DFT results

Q: What does GGA-PBEsol give for TaNb6 (1 0 0) in I4/mmm (slab thickness = 6.5 Å) (remark: doubtful: the cells may differ in a second way, such as a distortion that only some of them made, so their differences needn't come from the stated change)?
A: The work function is 3.78 eV.

Q: What does HSE06 give for Sr2GaSbP (1 0 0) in P21/m (slab thickness = 13.9 Å)?
A: The work function is 2.86 eV.

Q: What does MS0 give for a 2D slab of HfNbSnS6 in P312 (2-layer)?
A: The work function is 5.79 eV.

Task: estimate the r²SCAN+D3(BJ) result for ZrPt7Ge2 (1 0 0) in I4/mmm (slab thickness = 6.0 Å).
Answer: work function 4.96 eV

Q: What does GGA-PBEsol give for Pt5Au (1 1 0) in P4/mmm (slab thickness = 5.9 Å)?
A: The work function is 5.74 eV.

Task: estimate the HSE06 result for the (11-20) surface of Zr3O in P6322 (11.2 Å film).
Answer: work function 3.28 eV

Q: What does r²SCAN give for YIrBi (10-10) in P-62m (slab thickness = 13.1 Å)?
A: The work function is 3.22 eV.

Task: estimate the r²SCAN result for the (010) surface of Rb2ZnGe in Cmcm (15.7 Å film).
Answer: work function 2.41 eV

Task: estimate the GGA-PBEsol result for RuAsTe (0 0 1) in P21/c (slab thickness = 11.7 Å) (remark: doubtful).
Answer: work function 4.64 eV

Task: estimate the TM result for Ga8Al3 (1 0 0) in C2/m (slab thickness = 12.8 Å).
Answer: work function 4.33 eV

Q: What does r²SCAN give for tantalum dihydride (1 1 1) in Fm-3m (slab thickness = 5.2 Å)?
A: The work function is 4.27 eV.

Task: estimate the r²SCAN result for the (10-10) surface of Ni3Cu5In4 in P-3m1 (3.7 Å film).
Answer: work function 4.29 eV

Task: estimate the r²SCAN+SOC result for NbW2Mo (1 1 0) in F-43m (slab thickness = 9.0 Å).
Answer: work function 4.64 eV

Task: estimate the GGA-PBEsol result for a (110) surface slab of TiVCoAl (around 8 angstroms thick, outermost aluminum swapped out for magnesium).
Answer: work function 3.38 eV

Task: estimate the r²SCAN result for a (110) film of RhPt2Al3 (about 8 Å thick, with Ti for the outermost Al).
Answer: work function 4.42 eV

Q: What does HISS give for an oxygen substitutional on fluorine in a sheet of titanium monofluoride (substitution level 1/18) (remark: doubtful)?
A: The work function is 4.42 eV.